DFT results

According to PET-MAD-S 1.6 (machine-learned potential), B19 TiPd (+2.4% biaxial (100) strain at constant perpendicular cell length) has a min. optical phonon freq. at Γ (imag. as negative) of 72.24 cm^-1. At the HSE06 level, Cu4As (space group I4/m, tetragonal) shows a min. optical phonon freq. at Γ (imag. as negative) of 105.7 cm^-1. According to SevenNet-l3i5 (machine-learned potential), Al4NiZn3 (space group P4/mmm, tetragonal) has a min. optical phonon freq. at Γ (imag. as negative) of 21.73 cm^-1. At the MACE-MPA-0 (machine-learned potential) level, LaPtGe3 (space group I4mm) (+1.5% uniaxial strain along [001]) shows a min. optical phonon freq. at Γ (imag. as negative) of 69.57 cm^-1. According to r2SCAN+D3(BJ)-ATM, Na3InP2 (space group Ibam) has a min. optical phonon freq. at Γ (imag. as negative) of 26.87 cm^-1, an average ε∞ of 6.712 and a mean long-wavelength refractive index of 2.591. At the PBEsol level, Nb3W (space group Pm-3n, cubic) (+1.12% shear, axes [001] and [110]) shows a min. optical phonon freq. at Γ (imag. as negative) of 102.1 cm^-1. At the HSE06 level, iron tetraphosphide (space group C2221, orthorhombic) shows a min. optical phonon freq. at Γ (imag. as negative) of 177.1 cm^-1. At the HSE06 level, KIrS2 (space group R3m) (+3% uniaxial strain along [0001]) shows a min. optical phonon freq. at Γ (imag. as negative) of 93.14 cm^-1. At the PBEsol level, TiFe2Pb (space group Fm-3m) shows a min. optical phonon freq. at Γ (imag. as negative) of 201.1 cm^-1. At the LDA level, PtCu2 (space group Fm-3m, cubic) shows a min. optical phonon freq. at Γ (imag. as negative) of 182.1 cm^-1. At the r²SCAN level, GdOCl (space group P4/nmm) shows a min. optical phonon freq. at Γ (imag. as negative) of -185.8 cm^-1. According to PBEsol, MnCo2Sn3 (space group Cmmm, orthorhombic) has a min. optical phonon freq. at Γ (imag. as negative) of 86.90 cm^-1. According to r²SCAN, strontium dioxide (space group Cmcm, orthorhombic) (-1% axial strain in the [100] direction) has a min. optical phonon freq. at Γ (imag. as negative) of 89.78 cm^-1, an average ε∞ of 2.668 and a mean long-wavelength refractive index of 1.633. According to r²SCAN, ordered Cs0.5Rb0.5AuTeSe2 (space group C2, monoclinic) (+0.5% axial strain in the [100] direction) has a min. optical phonon freq. at Γ (imag. as negative) of 14.27 cm^-1, an average ε∞ of 6.470 and a mean long-wavelength refractive index of 2.544. According to r²SCAN, lithium hydroselenide (space group Cc, monoclinic) (-0.8% axial strain in the [001] direction) has a min. optical phonon freq. at Γ (imag. as negative) of 80.67 cm^-1. According to HSE06, ordered VCoSi0.25Ge0.75 (space group P-43m, cubic) (under 16 GPa) has a min. optical phonon freq. at Γ (imag. as negative) of 165.4 cm^-1.